First-principles data

Compound & Symmetry & System & Method & Remark & Result \\
\hline
Sc$_{5}$GeS$_{4}$(110) surface & I4/m & 11.7 Å thick film & r2SCAN-L & - & electronic DOS in a window of about ±0.2 eV centered on the Fermi energy 0.536 states/eV per atom \\
Cu$_{5}$Zn$_{2}$Al(100) surface & I4/mmm & 7.4 Å thick film & r2SCAN meta-GGA & - & workfunction 4.41 eV \\
MgTaRh$_{2}$ & P4/mmm & - & GGA-PBEsol & - & B$_{0}$ 136 GPa \\
FeTa$_{2}$S$_{6}$ & C2/m & - & r2SCAN+rVV10 & - & magnetization M 0.27 μB per atom \\
rubidium monouranate (Rb$_{2}$UO$_{4}$) & I4/mmm & Rb$_{\mathrm{i}}^{×}$ defect, pure-element reservoirs, 35-atom supercell & TM & doubtful: it includes the strain energy of another functional's geometry & defect formation enthalpy ΔH$_{f}$ 0.45 eV \\
Cd2HgTe3 & Cmc21 & - & GGA-PBEsol & - & average volume per atom 34.3 Å³/atom \\
Li2CaAg2As2 & R-3m & neutral Ag vacancy, 28-atom cell & r2SCAN meta-GGA & - & electronic DOS in a window of about ±0.4 eV centered on the Fermi energy 0.130 states/eV per atom \\
Zr$_{6}$PtPd & I4/mmm & - & HSE12s & - & electronic DOS in a window of about ±0.2 eV centered on the Fermi energy 0.683 states/eV per atom \\